beta-PbO in Pbcm, -1% biaxial strain in the (100) plane by r2SCAN+rVV10 => lowest optical phonon frequency at Γ (imaginary shown as negative) 59.93 cm^-1